DFT results

the gas-phase dissociative electron attachment e⁻ + CH2=CMeCOOMe → CH3C(CH2)CO⁻ + OCH3 (parent molecule: methyl methacrylate) was studied in r2SCAN-D4//ωB97X-D3(BJ) (remark: not checked against measurements; a ground state's spin is unsure), where its minimum energy thermochemically required for the reaction at 0 K equals 3.66 eV.

Within PBE0-D3(BJ)//ωB97X-D3(BJ), the gas-phase dissociative electron attachment e⁻ + SiCl(NMe2)3 → Si(NMe2)3 + Cl⁻ (remark: not checked against measurements) is found to have a minimum energy thermochemically required for the reaction at 0 K of 1.47 eV.

Within PBE0-D3(BJ)//ωB97X-D3(BJ), the Cl-loss channel forming Ti(GeH3)Cl2⁻ in DEA to gaseous Ti(GeH3)Cl3 (remark: not checked against measurements) is found to have a minimum energy thermochemically required for the reaction at 0 K of 1.88 eV.

Within PBE0-D3(BJ)//ωB97X-D3(BJ), the gas-phase dissociative ionization e⁻ + Y(tBu)Cl2 → Y(tBu)Cl + Cl⁺ + 2 e⁻ (remark: not checked against measurements) is found to have a minimum energy thermochemically required for the reaction at 0 K of 18.28 eV.

the gas-phase dissociative electron attachment e⁻ + AlH2(NMe3) → AlH(NMe3) + H⁻ was studied in r2SCAN-D4//ωB97X-D3(BJ) (remark: not checked against measurements), where its minimum energy thermochemically required for the reaction at 0 K equals 2.08 eV.

Within PBE0-D3(BJ)//ωB97X-D3(BJ), the gas-phase dissociative ionization e⁻ + GeCl3(OMe) → GeCl2(OMe)⁺ + Cl + 2 e⁻ (remark: not checked against measurements) is found to have a minimum energy thermochemically required for the reaction at 0 K of 11.87 eV.

Within PBE0-D3(BJ)//ωB97X-D3(BJ), the gas-phase ion-pair formation e⁻ + SeMe(iPr) → SeMe⁻ + iPr⁺ + e⁻ (remark: not checked against measurements) is found to have a minimum energy thermochemically required for the reaction at 0 K of 8.16 eV.

Within CCSD(T)//ωB97X-D3(BJ), the gas-phase dissociative ionization e⁻ + InEtCl2 → InCl2⁺ + C2H5 + 2 e⁻ (remark: not checked against measurements) is found to have a minimum energy thermochemically required for the reaction at 0 K of 10.66 eV.

ion-pair production in the gas phase (e + TiOCl2 → TiOCl⁺ + Cl⁻ + e) was studied in CCSD(T)//ωB97X-D3(BJ) (remark: not checked against measurements; some of this molecule's thresholds have a large triples correction), where its minimum energy thermochemically required for the reaction at 0 K equals 9.08 eV.

Within PBE0-D3(BJ)//ωB97X-D3(BJ), the gas-phase dissociative ionization e⁻ + iPrNH2 → CH3CHNH2⁺ + CH3 + 2 e⁻ (parent molecule: isopropylamine) is found to have a minimum energy thermochemically required for the reaction at 0 K of 9.09 eV.

Within B2GP-PLYP-D3(BJ)//ωB97X-D3(BJ), the gas-phase EI fragmentation pathway MoBr5 + e⁻ → MoBr4 + Br⁺ + 2e⁻ (remark: not checked against measurements) is found to have a minimum energy thermochemically required for the reaction at 0 K of 13.22 eV.

the gas-phase dissociative electron attachment e⁻ + SnCl3(NHtBu) → SnCl3⁻ + NHtBu was studied in B2GP-PLYP-D3(BJ)//ωB97X-D3(BJ) (remark: not checked against measurements), where its minimum energy thermochemically required for the reaction at 0 K equals -1.21 eV.